Calculated properties

Crystal	Symmetry	Theory	Magnetic moment [μB per atom]
EuNa5NbP4	Cc, monoclinic	r2SCAN meta-GGA	0.64